| Formula | Space group | Method | Electronic density of states near the Fermi level (within about 0.2 eV) [states/eV per atom] |
|---|---|---|---|
| Sc2Sn | #194 | vdW-DF-cx | 1.506 |